With r2SCAN, we obtain for an O atom (bonded to 2 In, 1 Ga and 1 Zn; 2.65 Å from the defect) at interstitial H (charge +1; as a hydroxyl; nearest metals Ga at 2.4 Å, In at 2.6 Å, In at 2.8 Å, Zn at 2.9 Å and Ga at 3.1 Å) in InGaZnO₄ quenched into the amorphous state at 270 K ps⁻¹ (remark: such values missed their lab check; a learned potential made the glass) a quadrupole coupling C_Q of ¹⁷O of 2.97 MHz and a field-gradient asymmetry η of 0.81.

With transition-state theory on rev-vdW-DF2//r²SCAN+rVV10, we obtain for the reaction O-H* + MoO2Cl2 → O-MoO2Cl* + HCl at a full inhibitor layer of (dimethylamino)trimethylsilane (bound by SiMe3(NMe2) + H* → SiC3H9* + C2H7N; 2.7 per nm²) on a-WO₃ with 4.1 OH/nm² (W native oxide model) (at a gas pressure of 10 Pa, in a 1.46 nm² simulation cell) (remark: not checked against measurements; from a constrained structure, not a true saddle; one patch of a glass that a learned potential made; the products lie above the transition state; with estimated vibrations) a Arrhenius activation energy of the reaction from the adsorbed state (400 °C) of 1.44 eV, a log10 of the rate constant of the reaction from the adsorbed state in s⁻¹ (400 °C) of 1.0 and a log10 of the reaction probability per collision (400 °C) of -14.2.

Calculations on Ta at the Σ7 (321)[-111] symmetric tilt grain boundary in bcc Mo (one solute atom per 0.93 nm²) with RPBE (remark: the same calculation in r2SCAN missed its lab check) yield a segregation energy from a substitutional site in bulk Mo (negative if bound) (most stable site) of -0.16 eV.

With LAK on r²SCAN geometries, we obtain for a Ga atom (bonded to 5 O; 3.94 Å from the defect) at an O vacancy holding one H (charge +1; as H on metal; the missing O was bonded to 2 In and 2 Ga; nearest metals Ga at 1.8 Å, Ga at 2.0 Å, In at 2.3 Å, In at 2.4 Å and Ga at 3.4 Å) in amorphous In-Ga-Zn oxide (In:Ga:Zn = 4:1:1) (remark: such values missed their lab check; a learned potential made the glass) a quadrupole coupling C_Q of ⁷¹Ga of 18.7 MHz.

With rev-vdW-DF2, we obtain for the reaction RhCl3* + AlCl2* → AlCl3* + RhCl2* on Al/Rh-terminated RhAl(110) (remark: this method puts whole depositions too far uphill) a reaction energy (each species adsorbed separately) of -0.77 eV.

With HSE06-D3(BJ)//r²SCAN+rVV10, we obtain for the reaction Ru(C5H5)* + H2 → RuH* + CpH on amorphous Si3N4 with 4.3 NH2 and 4.3 NH per nm², carrying the product of N-H* + RuCp2 → N-Ru(C5H5)* + CpH (surface cell area 1.16 nm²) (remark: not checked against measurements; its edge-sharing tetrahedra may be unusually reactive; one patch of a glass that a learned potential made; the reference surface relaxed to a lower form; the slab has a lower form; the surface rearranged as it relaxed) a reaction energy (from the separated reactants to the separated products) of 2.83 eV.

Calculations on an isolated slab with 4 metal-atom layers built from bulk P42/nmc ZrO₂ in the (112) orientation (hkl relative to a 3.6 Å × 3.6 Å × 5.2 Å cell, unpassivated) with LDA on r²SCAN+rVV10 geometries (remark: not checked against measurements; the film left that phase as it relaxed, and what it became depends on the search) yield an excess energy per surface area (mean of both faces, relative to the crystal) of 1.514 J/m², an energy relative to the bulk monoclinic (P21/c) phase of 928.6 meV per cation and a magnitude of the difference between its faces' vacuum levels of 0.00 eV.

Calculations on gaseous MoCp2(OMe)2 (name: bis(cyclopentadienyl)dimethoxomolybdenum) with ωB97X-D3(BJ) yield a Hirshfeld charge on the Mo atom of 0.61 e, a Hirshfeld charge on each cyclopentadienyl ligand of 0.00 e, a least positive Hirshfeld charge on one methoxo ligand of -0.33 e and a most positive Hirshfeld charge on one methoxo ligand of -0.28 e.

Calculations on rock salt Al0.67Sc0.33N with Y on 4.17% of the cation sites (stress-free, one quasi-random Al30Sc16Y2N48 cell) with HSE06 on r²SCAN+rVV10 geometries (remark: the same calculation in r2SCAN+rVV10 missed its lab check) yield an energy relative to the wurtzite phase of 140.3 meV per formula unit.

Calculations on the gas-phase dissociation SiPhCl2⁻ → SiCl2 + Ph⁻ with ωB97M-V//ωB97X-D3(BJ) (remark: not checked against measurements) yield a dissociation energy at 0 K of 3.67 eV.

With PBEsol at r²SCAN's lattice, we obtain for the N–C complex (N_{O}–C_{Si}) in quartz (SiO₂) in P3₂21 (q = 0, point group C1) a mean distance from C to 3 O neighbours (for the defect's C) of 1.404 Å and a bond length N-C (at the defect) of 1.416 Å.

With HISS, we obtain for a regular Ga-O bond near the interface of amorphous HfO2 on amorphous InGa3Zn2O8 (1.6 Å into the amorphous InGa3Zn2O8 from interface 2, total charge 0, reaction: Ga-O + H2O → Ga-OH + H-O) (remark: one path at one site in one model; not checked against measurements) a forward barrier of 2.09 eV, a reverse barrier of 1.84 eV and a reaction energy (final less initial state) of 0.25 eV.

With ωB97X-D3(BJ), we obtain for gaseous Ti(SH)⁺ (triplet, cation of: (sulfanyl)titanium) a Hirshfeld charge on the Ti atom of 1.03 e, a Hirshfeld charge on the sulfanyl ligand of -0.03 e, a Hirshfeld spin population on the Ti atom of 1.99 and a Hirshfeld spin population on the sulfanyl ligand of 0.01.

With ωB97M(2)//PBE0-D3(BJ), we obtain for gaseous Fe(hfac)3 (hfac: hexafluoroacetylacetonato) (remark: a ground state's spin is unsure) an energy of the doublet relative to the sextet of -22.9 kJ/mol and an energy of the quartet relative to the sextet of 41.8 kJ/mol.

With scalar-relativistic Hartree-Fock, we obtain for a pair of neutral He and Bi atoms in vacuum (lowest state found, referenced to the free atoms) (remark: not checked against measurements) an interaction energy (0.1 Å apart) of 10045.7 eV, an interaction energy (0.125 Å apart) of 6831.1 eV, an interaction energy (0.15 Å apart) of 4853.9 eV, an interaction energy (0.2 Å apart) of 2710.1 eV, an interaction energy (0.25 Å apart) of 1687.5 eV and an interaction energy (0.3 Å apart) of 1126.6 eV.

Calculations on the aqueous conversion of [Zn(C2O4)(OH)(H2O)2]⁻ (distorted trigonal bipyramidal, singlet, ligand bound by 2 carboxyl O) to [Zn(C2O4)(OH)(H2O)]⁻ (tetrahedral, singlet, ligand bound by 2 carboxyl O) (balanced by liquid water; ligand, in any protonation state: oxalate) with r²SCAN-D4/SMD//B3LYP-D4 with no outer waters (remark: not checked against measurements) yield a standard Gibbs energy change at 25 °C of 0.8 kJ/mol.

Calculations on surface decomposition of HCO* to CH* + O* on the Si termination of TiSi₂(111) in the C54 phase with rev-vdW-DF2 (remark: this method missed its lab check; the surface itself rearranges; no saddle, as the path falls straight to the products) yield an energy of the proposed path's top above the adsorbed reactant of 0.40 eV.

Calculations on a Pb atom occupying a Si lattice site in beta-SiC (uncharged) with HSE06 (partly with r²SCAN force constants) + T-matrix (remark: not checked against measurements; from a small supercell, whose images affect the defect strongly) yield a resonant phonon-scattering frequency of 3.4 THz.

With r²SCAN-D4//ωB97X-D3(BJ), we obtain for the gas-phase diatomic GeF dissociating to Ge + F (remark: not checked against measurements; an atom's spin-orbit lowering may be too small) a bond dissociation energy at 0 K of 5.33 eV.

Calculations on the gas-phase dissociative ionization e⁻ + Ta(NEt)Cl3 → Ta(NEt)Cl2 + Cl⁺ + 2 e⁻ with r²SCAN-D4//ωB97X-D3(BJ) (remark: not checked against measurements) yield a thermochemical threshold energy at 0 K of 17.98 eV.

With HSE06 on r²SCAN+rVV10 geometries, we obtain for rock salt GaN with In on 4.17% of the cation sites (stress-free, one quasi-random Ga46In2N48 cell) (remark: this method missed its lab check) a calculated band gap (counting any defect levels) of 1.92 eV.

Calculations on CH₂ adsorbed on Ru(0001)-(2×2)-O with 0.25 ML O in hcp hollows (0.99 intact molecules per nm²) with r²SCAN+rVV10 yield a deformation energy of the surface of 0.22 eV, a deformation energy of the adsorbate of 0.64 eV, an interaction energy of the deformed adsorbate and surface of -5.13 eV, a nonlocal dispersion term of the adsorption energy of -0.21 eV, a zero-point energy change on adsorption of 0.14 eV and a highest harmonic wavenumber of the adsorbate of 3054 cm-1.

Calculations on MoO2Cl2 adsorbed on a full inhibitor layer of pyrrole (bound by pyrrole + OH* → C4H4N* + H2O; 2.7 per nm²) on amorphous Al₂O₃ surface bearing 7.2 OH groups per nm² (surface cell area 1.11 nm²) with transition-state theory on r²SCAN+rVV10 (remark: not checked against measurements; one patch of a glass that a learned potential made; the slab has a lower form; with estimated vibrations) yield a Arrhenius activation energy of molecular desorption (400 °C) of 1.06 eV, a log10 of the prefactor of molecular desorption in s⁻¹ (400 °C) of 17.7, a log10 of the rate constant of molecular desorption in s⁻¹ (250 °C) of 7.5, a log10 of the rate constant of molecular desorption in s⁻¹ (400 °C) of 9.8 and a log10 of the rate constant of molecular desorption in s⁻¹ (550 °C) of 11.2.

With ωB97X-D3(BJ), we obtain for gaseous SbCl2(SMe)⁺ (doublet, cation of: dichloro(methanethiolato)antimony) a Hirshfeld charge on the Sb atom of 0.63 e, a Hirshfeld charge on each Cl atom of -0.06 e, a Hirshfeld charge on the methanethiolato ligand of 0.49 e, a Hirshfeld spin population on the Sb atom of 0.01, a lowest Hirshfeld spin population on one Cl atom of 0.00 and a highest Hirshfeld spin population on one Cl atom of 0.03.

Calculations on wurtzite AlN with Ca on 12.5% of the cation sites and Ge on 12.5% of the cation sites (stress-free, one quasi-random Al36Ca6Ge6N48 cell) with r²SCAN+rVV10 (remark: this method missed its lab check) yield an electromechanical coupling kt² of 6.2 %.

Calculations on the reaction Si-N + H2 → Si-H + H-N of one molecule with one Si-N bond in SiOCN (amorphous, 11 at% H, model formula Si₄₀O₄₀N₁₈C₁₀H₁₄) (one scissile bond (1.73 Å, chosen for a low TS), attacked Si center bonded to 2 O, 1 N and 1 C, leaving-group N to 3 Si at 107° and 135° to the scissile bond) with PBE0-D3(BJ) on r²SCAN+rVV10 geometries (remark: the glass is a bond-switching model) yield a calculated gap of the cell at Γ (before the molecule comes) of 6.67 eV and a calculated gap of the cell at Γ (with the molecule beside it, before it reacts) of 6.75 eV.

Calculations on bis(ethylcyclopentadienyl)ruthenium adsorbed on a full inhibitor layer of benzenethiol (bound by PhSH → C6H5S* + ½ H2; 2.8 per nm²) on bare TiN(100) (1.78 nm² cell) with rev-vdW-DF2//r²SCAN+rVV10 (remark: not checked against measurements) yield a molecular adsorption energy (negative if bound) of -0.72 eV.

With PBE0-D3(BJ), we obtain for gaseous InMe2(NHEt) a dipole moment of 0.57 D, a HOMO energy of -6.02 eV, a calculated HOMO-LUMO gap of 5.49 eV, a zero-point energy of 400.6 kJ/mol, a standard entropy at 298 K of 442 J/(mol K) and a harmonic wavenumber of the strongest infrared band of 1160 cm-1.

With r²SCAN on r²SCAN+rVV10 geometries, we obtain for an isolated slab with 8 metal-atom layers built from bulk P42/nmc Hf₀.₅Zr₀.₅O₂ in the (100) orientation (indexed on a 3.6 × 3.6 × 5.2 Å cell, Hf and Zr in alternate planes, in-plane lattice relaxed, with areas as cut, bare) (remark: not checked against measurements) an energy of the crystal that it was cut from relative to the bulk monoclinic (P21/c) phase of 113.7 meV per cation.

With r2SCAN, we obtain for the intrinsic SF on (111) in a disordered face-centred cubic Ag₀.₉₁₇Sn₀.₀₈₃ alloy (in the absence of segregation) (remark: rough) an expansion normal to the fault of 0.02 Å.

With CCSD(T)//ωB97X-D3(BJ), we obtain for the gas-phase dissociative ionization e⁻ + Zr(NH2)(NMe2) → Zr(NH2) + NMe2⁺ + 2 e⁻ (remark: not checked against measurements; a ground state's spin is unsure; the ion is taken intact, though it has a lower isomer) a thermochemical threshold energy at 0 K of 12.74 eV.

With HSE06 on r²SCAN+rVV10 geometries, we obtain for a free-standing (001) slab of monoclinic (P21/c) HfO₂ with 6 cation layers (pristine surface, (2×1) cell) (remark: this method missed its lab check; the k-mesh can miss a band edge) an ionisation energy (from the bulk band edge, mean of both faces) of 8.50 eV.